When monoclinic tungsten aluminum silicide W3Al2Si4 (space group C2) is calculated with TM (remark: doubtful: it includes the strain energy of another functional's geometry), the formation energy is -0.42 eV per atom.